DFT (PBEsol) run on sodium lanthanum oxide (NaLaO2) [No. 166], (11-20) slab, slab thickness = 7.3 Å finished: electron affinity = 1.25 eV
DFT (PBE) run on Hg2SSe [No. 156] finished: lattice constant a = 4.336 Å, lattice constant c = 7.100 Å, density = 7.357 g/cm³, mean distance to the nearest neighbour = 2.630 Å, shortest distance between two atoms = 2.603 Å
DFT (PBEsol) run on osmium diselenide (OsSe2), (001)-oriented film, ca. 9 Å thick finished: ionization potential = 4.82 eV
DFT (PBE) run on lead silicide Pb2Si [No. 44] finished: formation energy = 0.40 eV/atom
r2SCAN meta-GGA run on rutile GeO2 [P42/mnm], (110) surface, 12.5 Å film finished: electron affinity = 6.39 eV
DFT (PBE) run on platinum zinc phosphide Pt5ZnP [No. 123], neutral Zn on the Pt site (Zn_{Pt}) (12-fold site), 28-atom simulation cell finished: density of states within about 0.4 eV of the Fermi level = 0.300 states/eV per atom
r2SCAN meta-GGA run on In3GaAs2Sb2(010) surface [No. 8], slab thickness = 11.0 Å finished: mean distance to the nearest neighbour = 2.596 Å, distance between the film's outermost nuclei = 9.665 Å, shortest distance between two atoms = 2.416 Å
PET-OMat-S (machine-learned potential) run on hafnium manganese iron silicide HfMn3Fe3Si6 [No. 3] (remark: not the ground state) finished: shear modulus (Hill average) = 110.4 GPa, Young's modulus (Hill average) = 272.4 GPa, highest zone-centre vibration of the computed cell = 455.7 cm⁻¹, Poisson's ratio (Hill average) = 0.233, longitudinal speed of sound in a polycrystal = 6.773 km/s, transverse speed of sound in a polycrystal = 3.995 km/s
DFT (PBE) run on Ag-Al compound AgAl3, (010)-oriented film, approximately 12 Å thick, {110} in cubic notation, with copper replacing the outermost silver (remark: doubtful) finished: density of states within about 0.2 eV of the Fermi level = 0.489 states/eV per atom
HSE06 hybrid DFT run on rock salt muriate of potash(001) surface, slab thickness = 15.6 Å finished: ionization potential = 7.21 eV [measured: KCl (Fm-3m): ionisation energy = 8.72 eV (photoelectric threshold)]
DFT-LDA run on 12R-lead diiodide, nanosheet, layer number N = 1 finished: electron affinity = 4.11 eV
DFT-LDA run on indium aluminum arsenide InAl3As4 [No. 8], (010) slab, slab thickness = 6.1 Å finished: electron affinity = 5.03 eV